initially bare TiN(100), then modified (N replaced by 2 O: 1.4 per nm²), recoil ejection of TiO2 from the surface, kick along the outward normal to the group TiO2 as a whole with ligands that it shared with its neighbours, which has 4 Ti-N and 4 O-Ti bonds to the surface and whose Ti lies 1.65 Å below the highest atom, 0.71 nm² cell at 0 K; r2SCAN; mean partial charge from Bader analysis on the titanium attached to it before momentum transfer: 1.79 e